First-principles data

At the HISS level, one N atom replacing one O atom in amorphous In-Ga-Zn oxide (In:Ga:Zn atomic ratio 1:2:1) (O site, originally CN = 3 with r(O–Ga) = 1.88, 1.93, 1.98 Å) (remark: a learned potential made the glass; not checked against measurements, and a related check on crystals missed; one site in one model; includes a lasting rearrangement of the glass) shows a reaction energy of filling the O vacancy (negative if favourable) (from ½N2, charge 0 when empty and -1 when filled, Fermi level at the conduction band minimum) of -1.13 eV and a reaction energy of filling the O vacancy (negative if favourable) (from ½N2, charge +2 when empty and -1 when filled, Fermi level at the conduction band minimum) of -1.19 eV.
According to transition-state theory on ωB97M-V//r2SCAN+rVV10, 2,2,6,6-tetramethyl-3,5-heptanedione (enol) adsorbed on amorphous SiO2 with 4.1 OH per nm² (1.45 nm² cell, gas at 10 Pa) (remark: not checked against measurements; one patch of a glass that a learned potential made; the slab has a lower form) has a log10 of the equilibrium fractional coverage by the intact molecule, ignoring reactions (250 °C) of -2.7.
According to r2SCAN ΔSCF on r2SCAN+rVV10 geometries, a surface O atom (bonded to Zn and Ga, and to C of the adsorbate; 0.4 Å below the adsorbate-free surface's top heavy atom) beside intact adsorbed hexafluoroacetylacetone (enol) on a-InGaZnO4 with OH coverage of 6.9 nm⁻² (coverage = 0.86/nm2) (remark: its lab check passed, but had no case like this; one small patch, and a learned potential made the glass; the surface is metastable, as it has a lower form; at best metastable, as a reacted form is lower; a bond of the surface opens) has a core-level O 1s binding energy (from the vacuum level of the adsorbate-free surface, calibrated to one measured line) of 536.62 eV, a core-level O 1s binding-energy shift (relative to the substrate's own line) of 2.07 eV, an initial-state part of the O 1s shift (relative to the substrate's own line) of 1.18 eV and a final-state (screening) part of the O 1s shift (relative to the substrate's own line) of 0.89 eV.
According to scalar-relativistic Hartree-Fock, an isolated pair of neutral C and Ba atoms (lowest electronic state found, relative to the separate atoms) (remark: not checked against measurements) has an interaction energy (0.15 Å apart) of 10876.7 eV, an interaction energy (0.2 Å apart) of 6265.0 eV, an interaction energy (0.25 Å apart) of 3873.0 eV, an interaction energy (0.3 Å apart) of 2555.1 eV, an interaction energy (0.35 Å apart) of 1782.6 eV and an interaction energy (0.4 Å apart) of 1291.1 eV.